Simulation summary

NbWCN (P3m1) was studied in MACE-MPA-0 (machine-learned potential), where its V/N equals 10.6 Å³/atom.
Within r²SCAN, In2Al4As4BiP (P3m1) (at p = 3 GPa) is found to have a near-Fermi-level density of states (DOS, window half-width ≈ 0.4 eV) of 0.120 states/eV per atom.
InGaTe3 (P6_3/mmc) was studied in MACE-MPA-0 (machine-learned potential), where its formation energy from the elements equals -0.14 eV/atom.
Within GLLB-SC, GeSi11 (Cm) is found to have a calculated VBM–CBM gap of 0.77 eV.
CuZr (Cm) (under biaxial strain of -1.5% in the (010) plane) was studied in revPBE, where its near-Fermi-level density of states (DOS, window half-width ≈ 0.2 eV) equals 0.989 states/eV per atom.
Within PBE+D3(BJ), ScTaSe2Te2 (P-6m2) is found to have a near-Fermi-level density of states (DOS, window half-width ≈ 0.2 eV) of 0.890 states/eV per atom.
Within PBEsol, CsTlNb2O7 (P4/mmm) (at 8 GPa) is found to have a relative change in volume ΔV/V0 of -8.303 %.
Within r²SCAN+D3(BJ)-ATM, Li4AsH (I4_1/a) (-0.75% [001] uniaxial strain) is found to have a lowest Γ-point phonon frequency excluding acoustic modes (imaginary reported as negative) of 84.26 1/cm, a relative permittivity εr (electronic contribution, averaged over directions) of 6.147 and a polarization-averaged long-wavelength refractive index of 2.479.
YSiGeNbSe8 (I-4m2) was studied in LDA, where its calculated VBM–CBM gap equals 0.00 eV.
PtAs2 (C2/c) was studied in PBE (remark: doubtful), where its CBM effective mass equals 0.15 m_e.
Within PBE+U, Ca2CrP2O9 (P21/m) is found to have a highest spin moment of any atom of 2.240 μ_B.
Within PBEsol, TaMoGe2Si2 (Cm) is found to have a volumetric mass density of 9.061 g/cm^3, an avg. NN distance rNN of 2.644 angstrom, a unit-cell parameter a of 8.780 angstrom, a lattice constant b of 3.269 angstrom, a lattice parameter c of 6.583 angstrom and a conventional-cell β of 111.9 °.
C15 ScAl2 (Fd-3m) was studied in PBE, where its lowest Γ-point phonon frequency excluding acoustic modes (imaginary reported as negative) equals 158.4 1/cm.
Within r²SCAN, Mg6AlSn (P-6m2) (under biaxial strain of +2.25% in the (11-20) plane) is found to have a V/N of 22.0 Å³/atom.
Within PW91, TaMnCoAl (F-43m) (+1.5% uniaxial strain along [110]) (remark: doubtful: the gap is so narrow that the bands may be crossed or inverted) is found to have a calculated minimum direct band gap of 0.081 eV.
PbSnI6 (R3) (-1.6% uniaxial strain along [11-20]) was studied in r²SCAN+D3(BJ), where its orientationally averaged effective hole mass (harmonic average) equals 1.047 m_e, its energy difference ΔE with respect to the unstrained lattice equals 0.547 meV per atom and its uniaxial stress σ (positive in tension) equals -0.246 GPa.